Calculated properties

Formula	Symmetry	Case	Theory	Remark	Shortest Se–Zr separation, defect charge -2 [angstrom]	off-centre displacement of the Se atom at charge -2 [angstrom]	Shortest Se–Zr separation, defect charge -3 [angstrom]	off-centre displacement of the Se atom at charge -3 [angstrom]	Shortest Se–Zr separation, defect charge -4 [angstrom]	off-centre displacement of the Se atom at charge -4 [angstrom]
zirconium dioxide	Pca2_1	selenium-for-oxygen substitution (Se_O), substitutional site 4a, first coordination shell 3 × Zr and 1 × O, average site-to-neighbour distance 2.23 Å	DD-RSH-CAM	this charge state isn't settled	2.49	0.45	2.50	0.42	2.48	0.46